Br⁻ + PbBr2⁺ ion-pair channel of gas-phase PbBr3 under electron impact; PBE0-D3(BJ)//ωB97X-D3(BJ) (remark: not checked against measurements); minimum energy thermochemically required for the reaction at 0 K 6.94 eV
gas-phase dissociative electron attachment e⁻ + MgCl(OEt) → Mg(OEt) + Cl⁻; r2SCAN-D4//ωB97X-D3(BJ) (remark: not checked against measurements); minimum energy thermochemically required for the reaction at 0 K 1.15 eV
the gas-phase ion-pair formation e⁻ + Ti(SMe)4 → Ti(SMe)3⁺ + SMe⁻ + e⁻; B2GP-PLYP-D3(BJ)//ωB97X-D3(BJ) (remark: not checked against measurements); minimum energy thermochemically required for the reaction at 0 K 8.22 eV
gas-phase ion-pair formation e⁻ + SiCl3(OPh) → SiCl2(OPh)⁺ + Cl⁻ + e⁻; ωB97M-V//ωB97X-D3(BJ) (remark: not checked against measurements); minimum energy thermochemically required for the reaction at 0 K 8.44 eV
Br⁻ + SnBrI⁺ ion-pair channel of gas-phase SnBr2I under electron impact; PBE0-D3(BJ)//ωB97X-D3(BJ) (remark: not checked against measurements); minimum energy thermochemically required for the reaction at 0 K 7.30 eV
AsO(OH)⁻ formation by electron attachment to gas-phase AsO2(OH) with loss of a neutral oxygen atom; B2GP-PLYP-D3(BJ)//ωB97X-D3(BJ) (remark: not checked against measurements); minimum energy thermochemically required for the reaction at 0 K 1.94 eV
gas-phase dissociative ionization e⁻ + ZnH(OSiMe3) → ZnH + OSiMe3⁺ (rearranged) + 2 e⁻; ωB97M-V//ωB97X-D3(BJ) (remark: not checked against measurements); minimum energy thermochemically required for the reaction at 0 K 10.52 eV
gas-phase dissociative ionization e⁻ + tBuOH → CH3C(CH2)(CH3)OH⁺ (rearranged) + H + 2 e⁻, parent molecule: tert-butanol; r2SCAN-D4//ωB97X-D3(BJ); minimum energy thermochemically required for the reaction at 0 K 10.01 eV
gas-phase ion-pair formation e⁻ + SiMe3(CH2tBu) → SiMe2(CH2tBu)⁺ + CH3⁻ + e⁻; ωB97M-V//ωB97X-D3(BJ) (remark: not checked against measurements); minimum energy thermochemically required for the reaction at 0 K 9.67 eV
gas-phase dissociative ionization e⁻ + GaMe(OMe)2 → Ga(OMe)2⁺ + CH3 + 2 e⁻; CCSD(T)//ωB97X-D3(BJ) (remark: not checked against measurements); minimum energy thermochemically required for the reaction at 0 K 10.67 eV
gas-phase dissociative electron attachment e⁻ + Ir(dmae) → Ir⁻ + dmae, dmae: 2-dimethylaminoethoxo; B2GP-PLYP-D3(BJ)//ωB97X-D3(BJ) (remark: not checked against measurements); minimum energy thermochemically required for the reaction at 0 K 2.15 eV
the gas-phase dissociative electron attachment e⁻ + AlCl(NEtMe) → AlCl⁻ + NEtMe; B2GP-PLYP-D3(BJ)//ωB97X-D3(BJ) (remark: not checked against measurements); minimum energy thermochemically required for the reaction at 0 K 1.82 eV
the gas-phase dissociative ionization e⁻ + ZrCl(OMe) → ZrCl + OCH3⁺ (rearranged) + 2 e⁻; PBE0-D3(BJ)//ωB97X-D3(BJ) (remark: not checked against measurements; a ground state's spin is unsure); minimum energy thermochemically required for the reaction at 0 K 12.38 eV
the gas-phase dissociative electron attachment e⁻ + SiMe2(SH) → SiMe(SH) + CH3⁻; CCSD(T)//ωB97X-D3(BJ) (remark: not checked against measurements); minimum energy thermochemically required for the reaction at 0 K 2.12 eV
gas-phase dissociative attachment (e + Fe(OH)2 → OH⁻ + Fe(OH)); B2GP-PLYP-D3(BJ)//ωB97X-D3(BJ) (remark: not checked against measurements; a ground state's spin is unsure); minimum energy thermochemically required for the reaction at 0 K 2.82 eV
gas-phase dissociative attachment (e + NH2OH → OH⁻ + NH2), parent molecule: hydroxylamine; r2SCAN-D4//ωB97X-D3(BJ) (remark: not checked against measurements); minimum energy thermochemically required for the reaction at 0 K 0.82 eV